Simulation summary

With HSE06 on r2SCAN+rVV10 geometries, we obtain for antipolar orthorhombic Pbca Hf0.5Zr0.5O2 with a gallium cation fraction of 12.5% and a compensating oxygen-vacancy concentration of 3.12% of O sites (epitaxially strained to the (001) plane of the polar phase at 0% biaxial strain, in its own lowest-energy orientation, single Hf14Zr14Ga4O62 SQS) (remark: not checked against measurements) a total energy difference with respect to the Pca2_1 ferroelectric film of 33.9 meV per formula unit. With r2SCAN+rVV10, we obtain for t-phase HfO2 (space group P42/nmc) with 12.5 cation% Ce (epitaxially strained to the (001) plane of the polar phase at +2% biaxial strain, in its own lowest-energy orientation, single Hf28Ce4O64 SQS) (remark: this method missed its lab check; the tetragonal cell is distorted, and is tetragonal only on average) a total energy difference with respect to the Pca2_1 ferroelectric film of 6.8 meV per formula unit. Calculations on polar o-Hf0.5Zr0.5O2 with 6.25% of the cations replaced by Ba and 3.12% of the O sites left vacant as compensation (epitaxially strained to the (001) plane of the polar phase at -2% biaxial strain, in its own lowest-energy orientation, single Hf15Zr15Ba2O62 SQS) with r2SCAN+rVV10 (remark: not checked against measurements) yield a total energy difference with respect to the Pca2_1 ferroelectric film of -22.2 meV per formula unit. With PBEsol, we obtain for Gd-doped monoclinic HfO2 (P21/c) with Gd on 6.25% of cation sites and charge-compensating vacancies on 1.56% of O sites (epitaxially strained to the (111) plane of the polar phase at -1% biaxial strain, in its own lowest-energy orientation, single Hf30Gd2O63 SQS) (remark: not checked against measurements; the monoclinic phase is strongly distorted) a total energy difference with respect to the Pca2_1 ferroelectric film of 16.2 meV per formula unit.